1. In<sub>3</sub>Ga<sub>4</sub>AlP<sub>8</sub> [Pm], neutral phosphorus vacancy defect (Vac<sub>P</sub>) (site 8 of 8), 32-site supercell, all Δμ = 0 relative to the elemental phases: PET-MAD-S 1.6 (machine-learned potential) formation enthalpy 3.05 eV
2. BaPbSSe [R3m], neutral lead vacancy defect (Vac<sub>Pb</sub>), 28-site supercell, all Δμ = 0 relative to the elemental phases: GGA-PBE formation enthalpy 3.18 eV